Computed values

| compound | space group | case | method | E_vac − E_CBM [eV] |
|---|---|---|---|---|
| orthorhombic Y2ZnS4 | Pnma, orthorhombic | (121) slab, outermost layer S, subsurface 2 S, from the bulk band edges | r²SCAN | 3.7 |
| CaCoSi2O6 pyroxene | - | (110) slab, outermost layer O (out of SiO2), subsurface SiO (out of SiO2) and O, from the bulk band edges | r2SCAN+U | 3.5 |
| Ba2HgS3 | Pnma | (101) surface, ending in Hg over 2 S, from the bulk band edges | HSE06 | 3.5 |
| MoSb2O6 | P-1 | (001) surface, ending in 4 O over 4 Sb, from the bulk band edges | r²SCAN | 5.4 |
| trigonal CaMg2Bi2 | P-3m1, trigonal | (0001) slab, outermost layer half a plane of Ca, subsurface Bi, from the bulk band edges | HSE06 | 1.4 |
| beta-GeSe2 | P21/c | (001) surface, ending in 3 Se over 2 Se, from the bulk band edges | r2SCAN+rVV10 | 4.2 |
| orthorhombic La2SnO2S3 | Pnma, orthorhombic | (010) slab, outermost layer half a plane of SnS, subsurface S, from the bulk band edges | r²SCAN | 3.8 |
| hexagonal barium monoaluminate | P63, hexagonal | (10-10) slab, outermost layer Ba4O4, subsurface O, from the bulk band edges | HSE06 | 0.0 |
| chalcopyrite copper aluminium diselenide | - | (101) slab, outermost layer Se, subsurface Al, Se and Al, from the bulk band edges | HSE06 | 3.7 |
| orthorhombic ordered Hg0.5Cd0.5Se | Pmn21, orthorhombic | (100) slab, outermost layer HgCdSe2, subsurface HgCdSe2, from the bulk band edges | HSE06 | 5.2 |
| monoclinic Ca2Ge3O8 | C2/m, monoclinic | (110) slab, outermost layer O, subsurface O and CaGe, from the bulk band edges | HSE06 | 3.0 |
| tetragonal ordered CaTe0.2Se0.8 | I4/m, tetragonal | (110) slab, outermost layer CaTe, subsurface CaSe, from the bulk band edges | HSE06 | 2.9 |
| orthorhombic C8H24Cl4N2Pb | Cmc21, orthorhombic | (110) slab, outermost layer half a plane of H, subsurface H (out of 3 H), H (out of H2Cl), C, C (out of CCl), half a plane of H, H, half a plane of H, half a plane of H, C, Cl (out of CCl), C, H, HCl (out of H2Cl), 2 H (out of 3 H), half a plane of H and Pb, from the bulk band edges | HSE06 | 2.1 |
| rhombohedral InGaO3 | R-3, rhombohedral | (01-12) slab, outermost layer O, subsurface O and In, from the bulk band edges | HSE06 | 4.0 |
| huntite-type YGa3(BO3)4 | R32 | (11-23) surface, ending in half a plane of O over half a plane of Ga, B, 2 O, half a plane of O, O, half a plane of B, Ga, 2 O, 2 O, B (out of BO) and 2 Ga, from the bulk band edges | r²SCAN | 2.2 |
| monoclinic Cu2SiTe3 | Cc, monoclinic | (11-1) slab, outermost layer 2 Cu, subsurface Te, from the bulk band edges | HSE06 | 4.2 |